At the HSE06 level, triclinic GaBe2BS5 in P1 shows a theoretical minimum direct band gap of 4.03 eV.
At the r2SCAN level, hexagonal Rh6NaSi4 in P-6m2 shows a net magnetization of 0.00 Bohr magnetons per atom.
At the r2SCAN level, tetragonal ReSc in P4/nmm (no spin) shows a modulus of rigidity of 62 GPa and a modulus of elasticity of 156 GPa.
According to r2SCAN, CrTiP2N6 in C2/c has a theoretical band gap of 0.29 eV.
According to r2SCAN, monoclinic In2Rh2CaLi in P21/m has a net magnetization of 0.00 Bohr magnetons per atom.
According to r²SCAN+rVV10, orthorhombic Pb5O4S in Pmmn has an average volume per atom of 21.5 A^3/atom.
At the HSE06 level, monoclinic AuTlI2 in C2/m shows a theoretical band gap of 3.42 eV.
According to r²SCAN+rVV10, trigonal AgTmTe2 in P-3m1 has an average volume per atom of 27.9 A^3/atom.